| Compound | Case | Functional | Remark | Result |
|---|---|---|---|---|
| amorphous In-Ga-Zn oxide (In:Ga:Zn = 4:2:3) | Ga atom (bonded to 4 O; 3.26 Å from the defect) at an O vacancy (charge 0; the missing O was bonded to 2 In and 1 Ga; nearest metals Ga at 1.6 Å, In at 1.8 Å, In at 1.9 Å, In at 3.1 Å and Ga at 3.3 Å) | r²SCAN | not checked against measurements; a learned potential made the glass; with the core hole its sign may differ | initial-state Ga 1s core-level binding energy shift relative to the Ga average in the defect-free film -0.14 eV; Ga 1s binding energy shift in the initial-state approximation, relative to the same atom without the defect -0.02 eV |
| Pt_4/TiN(100) (clean surface) | unreacted with the surface | GGA-PBEsol | the same calculation in r2SCAN+rVV10 missed its lab check; a larger cell may hold a lower, longer shape | energy of the heaped or upright form less the flat-lying form -0.90 eV |
| amorphous InGaZnO4 of low density (4.75 g/cm³) | O atom (bonded to 2 In, 1 Ga and 1 Zn; 2.93 Å from the defect) at an O vacancy holding one H (charge -1; as H on metal; the missing O was bonded to 2 In and 1 Zn; nearest metals In at 1.4 Å, In at 2.4 Å, Zn at 2.6 Å, Ga at 3.1 Å and In at 3.7 Å) | LAK on r2SCAN geometries | such values missed their lab check; a learned potential made the glass; metals trap two of the electrons, and in HSE06 such forms are almost never as stable as charge +1 | NQCC C_Q for ¹⁷O 2.88 MHz |
| pair of neutral C and Sb atoms in vacuum | lowest potential curve found, separated-atom asymptote set to zero | scalar-relativistic PBE0 | not checked against measurements | E$_{int}$ at R = 0.2 Å 5873.8 eV; E$_{int}$ at R = 0.25 Å 3661.9 eV; E$_{int}$ at R = 0.3 Å 2404.3 eV; E$_{int}$ at R = 0.35 Å 1661.4 eV; E$_{int}$ at R = 0.4 Å 1198.7 eV; E$_{int}$ at R = 0.45 Å 886.2 eV |
| gas-phase reaction Pt(CH2CHCH2)2 → Pt + CH2CHCH2CH2CHCH2 | - | transition-state theory on CCSD(T)//PBE0-D3(BJ) with Lindemann falloff | the same calculation in ωB97M-V missed its lab check on main-group rates; the saddle lies below the separated products; spin-orbit coupling is treated only roughly; a ground state's spin is unsure; the products need a change of spin | log10 of the upper limit to the rate constant in s⁻¹ at 300 °C in 100 Pa of N$_2$ -15.5 |
| short-circuited Ru(0001)/Hf$_{0.5}$Zr$_{0.5}$O$_2$(001)/Ru(0001) capacitor with a polar Pca2_1 film | 8 cation planes thick, ordered alloy, hcp Ru strained to fit the film, abrupt single-domain model, polarization counted from cubic fluorite, at the interface that the polarization points toward | r2SCAN+rVV10 | not checked against measurements; the electrode is strained by up to 5.9% | number of contacts from film O to electrode Ru, normalized by interface area 7.6 per nm²; minimum O(film)–Ru(electrode) interatomic distance d$_{min}$ 2.15 Å; mean interfacial bond length between film O and electrode Ru 2.19 Å; number of contacts from film Zr to electrode Ru, normalized by interface area 20.2 per nm²; minimum Zr(film)–Ru(electrode) interatomic distance d$_{min}$ 2.68 Å; mean interfacial bond length between film Zr and electrode Ru 3.35 Å |
| amorphous InZnO_x (In/Zn = 1/3) | In atom (bonded to 5 O; 2.99 Å from the defect) at an O vacancy holding one H (charge -1; as H on metal; the missing O was bonded to 3 In and 1 Zn; nearest metals In at 1.7 Å, Zn at 2.0 Å, Zn at 2.2 Å, Zn at 2.7 Å and Zn at 3.0 Å) | HSE06 on r2SCAN geometries | such values missed their lab check, which had only other elements; a learned potential made the glass; it may ionize in a larger cell; metals trap two of the electrons, and in HSE06 such forms are almost never as stable as charge +1 | ¹¹⁵In C_Q 187 MHz |
| Si(GeH$_3$)$_3$-H + HF$_2$⁻ (aqueous Si-H cleavage, SiGe cluster model) | associative pathway, 3 additional explicit waters, etchant concentration 1 mol/L | r2SCAN-D4/SMD//B3LYP-D4 | this method missed its lab check; the change with temperature is unreliable | log10 k (Eyring, per bond, k in s⁻¹, 80 °C, 1 M etchant) -0.4 |